Computed values

Ti in place of one Ni atom 4.0 Å below the ferromagnetic Ni(111) surface
functional: r2SCAN+rVV10 on rescaled rev-vdW-DF2 geometries
remark: the same calculation in rev-vdW-DF2 missed its lab check on pure metals
substitution energy (Ti taken from solid Ti, Ni returned to ferromagnetic solid Ni): -1.21 eV

wurtzite GaN in P63mc, Fe on Ga's site next to interstitial H, charge +1, C3v symmetry, local vibrational mode: the highest of 3, mainly a stretch of N-H
functional: PBEsol at r2SCAN's lattice
harmonic wavenumber: 3271 cm-1

amorphous Al2O3 with 7.2 F per nm², reaction Ru(tmm)(CO)3 → Ru(tmm)(CO)2* + CO (Ru(tmm)(CO)3 = tricarbonyl(trimethylenemethane)ruthenium), 1.11 nm² cell
functional: ωB97M-V//r2SCAN+rVV10
remark: not checked against measurements; one patch of a glass that a learned potential made; the slab has a lower form
reaction energy (from the separated reactants to the adsorbed products): 0.17 eV
reaction energy (from the separated reactants to the separated products): 0.34 eV
desorption energy of the gaseous product: 0.17 eV

MgO in Fm-3m, recoiling Mg atom, bonded to 6 O, 184-atom cell at 0 K, kicked along [-0.03 0.87 1], 41° from pointing at a bonded neighbour, on a line that passes 0.2 Å from the Mg atom 3.0 Å ahead, one trajectory after a recoil of 39.1 eV
functional: HSE06 on r2SCAN geometries
remark: not checked against measurements; may depend on the cell's size, as an interstitial ended nearer an image of its vacancy
energy stored in the relaxed damage: 9.70 eV